Calculated properties

## thermal ALD of NiAl on Al-terminated NiAl(100) using Ni(iPr-amd)2 followed by Al(C$_{2}$H$_{5}$)$_{3}$, doses: 10 Pa for 2 s then 100 Pa for 10 s, with 5 s purges, iPr-amd: N,N'-diisopropylacetamidinate
a mean-field microkinetic model on optB88-vdW//rev-vdW-DF2 (worse than guessing on published processes) results
remark: this model missed its lab check; the model has no sink for the precursor's carbon, so any that stays limits growth; the cycles deposit an excess of the co-reactant's metal, with solid C favoured; the co-reactant alone keeps depositing its own metal
net Al growth per cycle at 400 °C: 48 atoms/nm²
net Ni growth per cycle at 400 °C: 0.00 atoms/nm²

## otherwise hydrogen-terminated diamond(110), reaction H(g) + SiH2Cl* → SiH2* + HCl(g) (abstraction by a radical) at a surface C atom, H* on an C next to the site, 1.07 nm² cell
rev-vdW-DF2//r²SCAN+rVV10 results
remark: not checked against measurements
ΔE$_{ads}$ before reaction (negative if bound): -0.12 eV
energy of the separated products relative to the separated reactants: -0.18 eV
E$_{rxn}$ with the gaseous product still adsorbed, relative to the separated reactants: -0.35 eV
E$_{des}$ of the gaseous product: 0.16 eV

## GaAs, silicon-silicon pair (Si$_\text{As}$–Si$_\text{As}$), charge -1, spin 1/2, about C2v symmetry, nucleus: As with 4 Ga at 2.45 to 2.46 Å, 8.05 Å from the atom with the most spin, mean of 2 alike
DD-PBE0 on HSE06 geometries results
remark: probably depends on the cell's size
arsenic-75 quadrupolar coupling constant C$_{Q}$: 7.80 MHz
spin density integrated over the atom's Voronoi cell: 0.019 electrons

## amorphous ternary oxide containing indium and gallium in a mole ratio of 1 to 1, Ga atom (bonded to 4 O; 2.62 Å from the defect) at an O vacancy with one H 2.1 Å away (charge -1; as H on metal; the missing O was bonded to 2 In and 1 Ga; the metals nearest to the vacant site are Ga at 1.6 Å, In at 2.0 Å, In at 2.2 Å, In at 3.7 Å and Ga at 3.7 Å)
LAK on r²SCAN geometries results
remark: such values missed their lab check; a learned potential made the glass; it may ionize in a larger cell; metals trap two of the electrons, and in HSE06 such forms are almost never as stable as charge +1
⁷¹Ga C_Q: -19.5 MHz

## intermediate in the gas-phase ligand-exchange reaction IrHF$_{5}$ + BH$_{3}$ → IrH$_{2}$F$_{4}$ + BH$_{2}$F, quartet, whose only reacting bonds are the old B-H and the new B-F
ωB97X-D3(BJ) results
r(B–F) for the bond made in the reaction: 1.38 Å
B–F Mayer BO (bond made in the reaction): 0.91

## BePd$_{3}$ [Cmcm], orientation-averaged, single crystal, diffuse surface scattering (p = 0)
RPBE + a Boltzmann size-effect model results
remark: not checked against measurements; its bulk resistivity comes from a calculation that missed its lab check
295 K resistivity of a square nanowire, 5 nm × 5 nm cross-section: 32.1 micro-ohm cm
295 K resistivity of a square nanowire, 10 nm × 10 nm cross-section: 19.3 micro-ohm cm
295 K resistivity of a square nanowire, 20 nm × 20 nm cross-section: 12.8 micro-ohm cm
295 K resistivity of a square nanowire, 50 nm × 50 nm cross-section: 8.84 micro-ohm cm

## amorphous phase of In-Ga-Zn-O with 2:1:3 cation stoichiometry, Zn atom (bonded to 4 O; 3.77 Å from the defect) at interstitial H (charge +1; as a hydroxyl; nearest metals Zn at 2.3 Å, Ga at 2.5 Å, Ga at 2.6 Å, In at 2.6 Å and In at 2.9 Å)
r2SCAN results
remark: not checked against measurements; a learned potential made the glass; without the cell's charged background, about 0.2 eV higher per unit of positive charge; with the core hole its sign may differ
Zn 1s binding energy shift without final-state effects, relative to the Zn average in the defect-free film: 0.13 eV
change in the atom's initial-state Zn 1s binding energy on introducing the defect: 0.02 eV

## polar orthorhombic (Pca21) ZrO2 with Nd on 6.25% of the cation sites and compensating vacancies on 1.56% of the O sites, clamped to the polar phase's (111) plane at 0% biaxial strain, in its own lowest orientation, one quasi-random Zr30Nd2O63 cell
r²SCAN+rVV10 results
remark: not checked against measurements; 4f levels left out
calculated band gap (counting any defect levels): 3.75 eV

## substrate-free 1L 1T-SnS$_{2}$ containing an intralayer B interstitial
HSE06 results
remark: such sites, shapes and spins missed their lab check
total magnetic moment (spin only) in charge state +2: 1 Bohr magnetons
d$_{min}$(B–S) in charge state +2: 1.88 Å
Bader charge of the B atom in charge state +2: 1.29 e
total magnetic moment (spin only) in charge state +1: 0.0 Bohr magnetons
d$_{min}$(B–S) in charge state +1: 1.93 Å
Bader charge of the B atom in charge state +1: 1.03 e

## amorphous SiO2 with 4.1 OH per nm², band of the bend of OH bonded to Si (mixed with the Si-O stretch of OH bonded to Si; the 3rd highest in wavenumber of 3 such; one mode per cell) at the reacting site after the step O-H* + SiMe3(NC4H8) → O-SiMe2(NC4H8)* + CH4, 1.5 nm² cell
r²SCAN+rVV10 results
remark: such values missed their lab check in r2SCAN+rVV10; one small patch, and a learned potential made the glass; the product may have lower forms
harmonic vibrational frequency: 1072 cm^-1
harmonic frequency with H replaced by D: 799 cm^-1

## adsorbate-free Ti(0001), etch step CH3Cl(g) → CH3 (on 3 Ti) + Cl (on 3 Ti) (CH3Cl breaking its C-Cl bond), surface area of 1.19 nm² per cell
r²SCAN+rVV10 results
remark: r2SCAN+rVV10's magnetism here may be an artefact; the saddle may be that of another motion
zero-point correction to the activation barrier from the adsorbed state: -0.01 eV
zero-point contribution to the energy of the transition state above the separated reactants: 0.01 eV

## MgO [Fm-3m], Al on Mg's site next to a vacancy of Mg, charge +1, spin 1, about C2v symmetry, nucleus: Mg with 6 O at 2.01 to 2.23 Å, 2.23 Å from the atom with the most spin, mean of 2 alike
r²SCAN on HSE06 geometries results
remark: the isotropic part lacks core polarization
A$_{iso}$(²⁵Mg): 2.28 MHz
axial component b of the ²⁵Mg hyperfine tensor (A$_{∥}$ = A$_{iso}$ + 2b): -0.33 MHz

## octafluorocyclobutane adsorbed on hydroxylated wurtzite ZnO(0001), with 5.6 bridging OH per nm², molecular adsorbate, areal density 0.92 nm⁻²
RPBE-D3//r²SCAN+rVV10 results
remark: not checked against measurements; the slab has an unscreened polarization field
adsorption energy, defined as E(adsorbate/surface) − E(surface) − E(free adsorbate): -0.27 eV

## rutile SnO$_{2}$, gallium atom occupying a tin lattice site (Ga$_\text{Sn}$), net charge +1 per defect, number density 1 x 10^20/cm^3, scattering by free charge carriers excluded
PBEsol (partly with r²SCAN force constants) + T-matrix and Boltzmann transport results
remark: the same calculation in r2SCAN missed its lab check on dopants that give free carriers; the defect's scattering is probably a little low
⟨τ$_{ph}$-def⁻¹⟩ at 1.5 THz: 3.1 ns⁻¹
⟨τ$_{ph}$-def⁻¹⟩ at 2 THz: 13 ns⁻¹
⟨τ$_{ph}$-def⁻¹⟩ at 3 THz: 67 ns⁻¹
⟨τ$_{ph}$-def⁻¹⟩ at 4 THz: 73 ns⁻¹
⟨τ$_{ph}$-def⁻¹⟩ at 6 THz: 90 ns⁻¹
⟨τ$_{ph}$-def⁻¹⟩ at 8 THz: 100 ns⁻¹

## amorphous phase of In-Ga-Zn-O with 2:3:1 cation stoichiometry, O atom (of a hydroxyl; neighbours Ga at 1.96 Å (which has 5 O), Ga at 2.09 Å (5 O), In at 2.19 Å (6 O); H at 0.989 Å; 0.99 Å from the defect) at interstitial H (charge +1; as a hydroxyl; nearest metals Ga at 2.6 Å, Ga at 2.6 Å, In at 2.7 Å, Zn at 2.8 Å and Ga at 2.8 Å)
HSE06 ΔSCF on r²SCAN geometries results
remark: a learned potential made the glass; includes a lasting rearrangement of the glass; without the cell's charged background, about 0.2 eV higher per unit of positive charge
O 1s binding energy relative to the average for oxygen in the defect-free film: 1.24 eV

## hydroxylated anatase TiO$_{2}$(001) with 4.7 terminal OH/nm², reaction O-H* + TiCp(NMe2)3 → O-Ti(NMe2)3* + CpH (first ligand exchange), A = 1.28 nm² per surface cell
HSE06-D3(BJ)//r²SCAN+rVV10 results
remark: r2SCAN+rVV10 missed its lab check on barriers; a barrierless path may exist; a lower path may exist; charge probably enters the slab's conduction band, so it's sensitive to the k-mesh and method
energy barrier measured from the adsorbed state: 1.09 eV
energetic span δE, max(E$_{j}$ − E$_{i}$) with state j after state i, desorption included: 1.09 eV